Computed values

compound; space group; system; functional; remark; result; experiment
moissanite-6H (SiC); -; -; r2SCAN+D3(BJ); -; harmonic mean of the directional hole effective masses 0.598 m_0; hole mass 1 m_e (6H)
corundum-type In2O3; -; -; GGA-PBE; doubtful; harmonic mean of the directional hole effective masses 3.342 m_0; -
B3NP2; No. 44; ε_biax = +3% in the (100) plane; GGA-PBE; -; harmonic mean of the directional hole effective masses 0.297 m_0; -
HfTi3O8; No. 21; -; mBJ; doubtful; harmonic mean of the directional hole effective masses 2.961 m_0; -
WMo3S8; P-6m2; -; DFT-LDA; -; harmonic mean of the directional hole effective masses 0.730 m_0; -
Ge4SSe2Te; Pm; -; MS2; -; harmonic mean of the directional hole effective masses 1.048 m_0; -
InGaSeTe; No. 160; -; PBE+D3(BJ); -; "harmonic mean of the directional hole effective masses 0.123 m_0; G_VRH 16.58 GPa; E_VRH 41.37 GPa; c11 69.41 GPa; c12 19.37 GPa"; -
ScGa2AlO6; No. 8; pressure: 2.5 GPa; DFT-LDA; doubtful; harmonic mean of the directional hole effective masses 2.566 m_0; -